Simulation summary

formula, symmetry, case, functional, remark, result
AlB2-type NbB2, P6/mmm, "neutral N interstitial, 24-atom cell", r²SCAN, -, density of states within about 0.4 eV of the Fermi energy 0.304 states/eV per atom
HfC, I4/mmm, "phosphorus substituting for carbon (P_C), doped with 12.5% phosphorus and biaxially strained by +1% in the (001) plane", PBEsol, -, density of states within about 0.4 eV of the Fermi energy 0.168 states/eV per atom
Al4HfZrC5, Cm, "mercury substituting for aluminum (Hg_Al) (site 1 of 4), site fraction 1/12", r²SCAN, -, density of states within about 0.4 eV of the Fermi energy 0.189 states/eV per atom
NaAg2, P6/mmm, "Cd substituting for Ag, 1 in 18", PBEsol, -, density of states within about 0.4 eV of the Fermi energy 0.266 states/eV per atom
NbWSSe3, Pmm2, -, r²SCAN, -, density of states within about 0.4 eV of the Fermi energy 0.383 states/eV per atom
ZrTiGe2Si2, P2, "Hf substituting for Ti (10-fold site), 25% Hf", PBE, -, density of states within about 0.4 eV of the Fermi energy 0.352 states/eV per atom
LaCeNi5Cu5, Amm2, -, PBE, -, "density of states within about 0.4 eV of the Fermi energy 1.051 states/eV per atom; energy of mixing ΔE_mix (reference states: La2Ni5Cu5 and Ce2Ni5Cu5, both in space group Amm2) -4.109 meV atom⁻¹"
HfScW2Mo2, Imm2, -, WC, -, density of states within about 0.4 eV of the Fermi energy 0.787 states/eV per atom
MoVS4, P-6m2, "neutral vanadium antisite on the molybdenum site, simulation box of 24 atoms", rev-vdW-DF2, -, density of states within about 0.4 eV of the Fermi energy 0.443 states/eV per atom; spin polarization near the Fermi level -14.33 %; M_tot per cell 3.054 μ_B; maximum local spin moment 0.705 μ_B
WTiSi2, Imm2, "neutral oxygen interstitial (O_i), simulation box of 32 atoms", PBE, -, density of states within about 0.4 eV of the Fermi energy 0.495 states/eV per atom
Ti5ZrN6, P-3m1, "B substituting for N (site 3 of 3), 16.7% B", r²SCAN, -, density of states within about 0.4 eV of the Fermi energy 0.409 states/eV per atom
Cr3Ge, Pm-3n, -, PBE, -, density of states within about 0.4 eV of the Fermi energy 0.759 states/eV per atom
W3Mo5, C2/m, -, PBEsol, -, density of states within about 0.4 eV of the Fermi energy 0.583 states/eV per atom
TaNbN, P31m, "fluorine substituting for nitrogen (F_N) (site 2 of 2), site fraction 1/9", PBE, -, density of states within about 0.4 eV of the Fermi energy 0.480 states/eV per atom
TaWO4, Cmmm, "neutral tungsten vacancy (V_W), simulation box of 24 atoms", LAK, -, density of states within about 0.4 eV of the Fermi energy 0.257 states/eV per atom
NbMo3S8, Imm2, "nitrogen substituting for sulfur (N_S) (site 4 of 4), dopant: N, 12.5%", PBE+D3(BJ), "doubtful: the average over energy may be far from the value at the Fermi level itself, and can even change the other way", density of states within about 0.4 eV of the Fermi energy 0.250 states/eV per atom
ZrSSe, P63mc, "neutral selenium antisite on the zirconium site (Se_Zr), simulation box of 24 atoms", PBE+D3(BJ), -, density of states within about 0.4 eV of the Fermi energy 0.225 states/eV per atom
WRu3O8, P2/m, "neutral C interstitial, 24-atom cell", PBE, -, density of states within about 0.4 eV of the Fermi energy 0.488 states/eV per atom
TaNbC2, P-6m2, -, LDA, -, density of states within about 0.4 eV of the Fermi energy 0.382 states/eV per atom
NbWIr2O8, Cmmm, -, r²SCAN, -, density of states within about 0.4 eV of the Fermi energy 0.274 states/eV per atom
TiMo3CN3, P3m1, -, revTPSS, -, density of states within about 0.4 eV of the Fermi energy 0.491 states/eV per atom
HfTiTe4, P-3m1, -, r2SCAN+rVV10, -, density of states within about 0.4 eV of the Fermi energy 0.320 states/eV per atom
Li2CSe3, P63/mcm, "boron substituting for carbon (B_C), dopant: B, 25%", AM05, doubtful, density of states within about 0.4 eV of the Fermi energy 0.238 states/eV per atom
NbRu2Al, P4/mmm, -, RPBE, -, density of states within about 0.4 eV of the Fermi energy 0.337 states/eV per atom